YAgW2O8 (P2/c, monoclinic)
functional: DFT-r2SCAN
bulk modulus: 106 GPa

Zr5SnGe2 (I4/mcm)
functional: DFT-r2SCAN
bulk modulus: 122 GPa

Ba2IrZnN (P4/mmm, tetragonal)
functional: r2SCAN+rVV10
bulk modulus: 67 GPa

BaMg2ZnSe4 (Cmcm, orthorhombic)
functional: r2SCAN+rVV10
bulk modulus: 54 GPa

BaMnC (P4/nmm, tetragonal)
functional: r2SCAN+rVV10
bulk modulus: 58 GPa

Y6Bi2AsTe3 (C2/m)
functional: r2SCAN+rVV10
bulk modulus: 65 GPa

cobalt(II) telluride (P4/nmm, tetragonal)
functional: r2SCAN+rVV10
bulk modulus: 31 GPa

La2Ru2Ir3B4 (Fmmm, orthorhombic)
functional: DFT-r2SCAN
bulk modulus: 205 GPa

PdPt2Cu (Imma, orthorhombic)
functional: DFT-r2SCAN
bulk modulus: 225 GPa

SrVTeO6 (P-31c, trigonal)
functional: DFT-r2SCAN
bulk modulus: 104 GPa

LaI2 (I4/mmm)
functional: r2SCAN+rVV10
bulk modulus: 26 GPa

BaMg9Al3 (C2/m, monoclinic)
functional: DFT-r2SCAN
bulk modulus: 43 GPa